{"formula": "Li4Sn2SO5", "sg": "Cm", "xc": "DFT-PBEsol", "heat of formation [eV per atom]": -1.65}